Computed values

| compound | symmetry | theory | remark | bulk modulus [GPa] |
|---|---|---|---|---|
| SrSn5Te6 | C2/m | DFT-PBEsol | - | 44 |
| CoAl6Ge2 | P-62m | DFT-PBEsol | - | 95 |
| Fe2NiGa | I4/mmm | PET-OMat-S (machine-learned potential) | - | 145 |
| Zr4RuAlC2 | P-6m2 | PET-OMat-S (machine-learned potential) | - | 135 |
| Mg3Au2Ag2 | R-3m | DFT-PBEsol | - | 86 |
| Pd3PtSi4 | Pm | DFT-r2SCAN | - | 169 |
| Sc6Zr2Ag | P-62m | DFT-PBEsol | - | 72 |
| YBi2ScO6 | P1 | SevenNet-0 (machine-learned potential) | - | 105 |
| GaB3P4 | Amm2 | PET-MAD-S 1.6 (machine-learned potential) | - | 129 |
| Y3GaO | Cmcm | MACE-MPA-0 (machine-learned potential) | - | 72 |
| MgCrF6 | P312 | PET-OMat-S (machine-learned potential) | - | 55 |
| CaPtAl2 | R3m | PET-MAD-S 1.6 (machine-learned potential) | - | 69 |
| La3YNi14 | R3m | MACE-MPA-0 (machine-learned potential) | - | 120 |
| MgIn3Ga2O8 | Imm2 | SevenNet-0 (machine-learned potential) | - | 137 |
| Pd2CuAl | Pmmm | DFT-PBEsol | doubtful: it relaxed to a cell whose proportions differ from the given one's by over 8% | 181 |
| AgZnIn | P3m1 | DFT-PBEsol | - | 73 |
| HfZrAg2 | P4mm | DFT-PBEsol | - | 127 |
| Sc5NiAg4 | P4/mmm | PET-OMat-S (machine-learned potential) | - | 84 |
| HfPt4S4Se6 | Cm | rVV10 | - | 43 |
| Hg2ZnCd3S2Se4 | P1 | DFT-HSE06 | - | 55 |
| Mg2Sc2Ag3Zn | P-4m2 | DFT-HSE06 | - | 73 |
| In5P4As | R-3m | DFT-PBEsol | - | 82 |
| ordered RbAlSe1.5S0.5 | P1 | DFT-r2SCAN | - | 16 |
| Ta2NbSi2 | P4/mbm | PET-OMAD-S (machine-learned potential) | - | 193 |